Q: What does MACE-MPA-0 (machine-learned potential) give for Ba6Sr8Ni (R-3)?
A: The min. optical phonon freq. at Γ (imag. as negative) is 39.60 cm-1.

Task: estimate the PET-OMat-S (machine-learned potential) result for a neutral Cu-on-Au antisite (next to 1 Au, 1 Cu and 6 Sn) in CoAu2CuSn4 (P3m1) (32-atom cell, from the pure elements).
Answer: energy of formation 0.4 eV

Q: What does HSE06 hybrid DFT give for a neutral Ta-on-Nb antisite (site 4 of 5) in TaNb5As2P4 (Cm) (36-atom cell)?
A: The DOS within ~0.4 eV of EF is 0.149 states/eV per atom.

Q: What does DFT (PBEsol) give for the (100) surface of Pb2CdS3 (Imm2) (6.3 Å film)?
A: The specific surface energy is 0.6 J m⁻².